At the HSE06@PBE level, ordered Mg₀.₇₅Cd₀.₂₅O (Pm3̄m, No. 221) ((001) plane strained biaxially by -2%) shows a calculated smallest direct gap of 4.921 eV.
At the HSE06+D3(BJ)-ATM level, SnTiSr₂O₆ (P4/mmm, No. 123) (at 4 gigapascals) shows a calculated smallest direct gap of 3.940 eV.
At the HSE06@PBE level, In2AlGaO6 (Cm) shows a calculated smallest direct gap of 3.929 eV.
At the r2SCAN level, AlTaO₄ (aluminum tantalate) (I4̄m2, No. 119) shows a calculated smallest direct gap of 2.984 eV.
At the LDA level, SiP₂O₇ (silicon pyrophosphate) (P6₃/m, No. 176) ((0001) plane strained biaxially by +1%) shows a calculated smallest direct gap of 5.966 eV.
At the PBE level, ordered PbZr₀.₅Ti₀.₅O₃ (I4mm, No. 107) shows a calculated smallest direct gap of 2.851 eV.
According to r2SCAN+D3(BJ)-ATM, Li₂H₆SeSO₁₀ (P1, No. 1) ((010) plane strained biaxially by +1.6%) (remark: doubtful: this method may have relaxed the cell to another structure than the given one) has a calculated smallest direct gap of 4.806 eV.
At the PBEsol level, BaZnF₄ (barium zinc fluoride) (R3̄m, No. 166) (at 5 gigapascals) shows a calculated smallest direct gap of 4.726 eV.
At the LDA level, SbGaN₂ (P3m1, No. 156) shows a calculated smallest direct gap of 0.701 eV.
At the rev-vdW-DF2 level, Ti₂ZrS₆ (P3̄m1, No. 164) (in the unit cell of ZrSn₂S₆) shows a calculated smallest direct gap of 0.340 eV.
At the TPSS level, ordered Ga₀.₅Al₀.₅BN₂ (Cm, No. 8) (+3% uniaxial strain parallel to [001]) shows a calculated smallest direct gap of 3.651 eV.
At the optB88-vdW level, ordered Ga₀.₅Al₀.₅As₀.₅Sb₀.₅ (P3m1, No. 156) ((0001) plane strained biaxially by -2%) shows a calculated smallest direct gap of 0.169 eV.
At the HSE06@PBE level, SnGe3Se3Te (Pm) shows a calculated smallest direct gap of 1.060 eV.
At the HSE06 level, InAl3N4 (P3m1) (on the lattice of InGa3N4) shows a calculated smallest direct gap of 2.371 eV.
According to GW (G₀W₀@PBE), GaIn₂P₃ (I4̄m2, No. 119) ((001) plane strained biaxially by -2%) has a calculated smallest direct gap of 1.563 eV.
According to rev-vdW-DF2, ordered W₀.₅Mo₀.₅Te₂ (P3̄m1, No. 164) (+1% uniaxial strain parallel to [0001]) has a calculated smallest direct gap of 0.924 eV.
At the HSE06@PBE level, Hf₅SiN₈ (I4̄, No. 82) (at 8 gigapascals) shows a calculated smallest direct gap of 2.622 eV.
According to HSE06@PBE, ordered W₀.₅Mo₀.₅S₁.₇₅Se₀.₂₅ (Pm, No. 6) ((001) plane strained biaxially by -1.6%) has a calculated smallest direct gap of 1.815 eV.
According to r2SCAN, InCo₃O₆ (R3, No. 146) has a calculated smallest direct gap of 1.237 eV.
At the LDA level, ordered MoTe₀.₇₅S₁.₂₅ (Cm, No. 8) ((100) plane strained biaxially by -1%) shows a calculated smallest direct gap of 0.865 eV.
According to HSE06@PBE, Ge₂ZnO₃ (P4mm, No. 99) (in the unit cell of Sn₂ZnO₃) has a calculated smallest direct gap of 2.547 eV.
According to HSE06@PBE, Ca₂SbCl (P3m1, No. 156) has a calculated smallest direct gap of 1.914 eV.
At the PBE+D4 level, AlIn₂P₂As (P3m1, No. 156) (at 0.5 gigapascals) shows a calculated smallest direct gap of 1.025 eV.
At the GFN1-xTB (tight binding) level, beta-silicon nitride ((0001) plane strained biaxially by +1.2%) shows a calculated smallest direct gap of 4.914 eV. In experiments on unstrained Si3N4 (c (cubic), Fd-3m), the band gap is 4.8 eV.